First-principles data

formula  system  method  remark  result
Si nitride Si-N scission by NH<sub>3</sub> (Si(NHSiH<sub>3</sub>)<sub>2</sub>F-NHSiH<sub>3</sub> cluster, aqueous phase)  microsolvated by 3 extra waters, 1 mol/L etchant, associative route  r2SCAN-D4/SMD//B3LYP-D4  this method missed its lab check  reactant-complex free energy at 25 °C, referenced to the free reactants 25.4 kJ/mol; Gibbs energy of activation for TS1 measured from the separated reactants (Si-O formation and H transfer, 25 °C) 57.4 kJ/mol; Gibbs free energy of the first intermediate (adduct) relative to the separated reactants at 25 °C 16.9 kJ/mol; ΔG of TS2 vs. separated reactants (H transfer, 25 °C) 27.8 kJ/mol; G(INT2, adduct) − G(separated reactants) at 25 °C 9.4 kJ/mol; ΔG(TS3, Si–N formation) vs. separated reactants at 25 °C 76.2 kJ/mol
reaction in water in which HO<sub>2</sub>⁻ retains its O–O bond while cleaving the Al–N bond of an Al(OH)<sub>2</sub>(H<sub>2</sub>O)-NHAl(OH)<sub>2</sub>(H<sub>2</sub>O) cluster used to model AlN  3 extra explicit H2O, [etchant] = 1 M, incoming ligand coordinates to the metal first  r2SCAN-D4/SMD//B3LYP-D4  this method missed its lab check; includes the metal's uptake of water; the metal may hold too few waters; forms with a further bridge, which can be much lower, were left out  reactant-complex free energy at 25 °C, referenced to the free reactants -58.6 kJ/mol; G(TS1) − ΣG(isolated reactants) at 25 °C (Al–O bond formation and 2 H transfers) -18.1 kJ/mol; G<sub>rel</sub> of the intermediate after coordination of a new non-water ligand to the metal and before bond cleavage (25 °C, reference: separated reactants) -49.4 kJ/mol; ΔG of TS2 vs. separated reactants (Al–N cleavage, 25 °C) 3.6 kJ/mol; relative free energy of the product complex (PC) at 25 °C, with the sum of the isolated reactants set to zero -82.1 kJ/mol